We ran r2SCAN meta-GGA on Cu3RhO6 in R3 and found that its nearest neighbours (Cu–O) is 1.95 Å and its nearest neighbours (Rh–O) is 1.98 Å.

When Cs2Yb2BiAs in P4mm is calculated with r2SCAN+rVV10, the band centre from the valence band top (filled shells, Bi 6s) is -10.82 eV, the electrons per atom (filled shells, Bi 6p) is 4.1, the band centre from the valence band top (filled shells, Bi 6p) is -2.20 eV, the electrons per atom (filled shells, As 4s) is 1.5, the band centre from the valence band top (filled shells, As 4s) is -10.56 eV and the electrons per atom (filled shells, As 4p) is 4.2.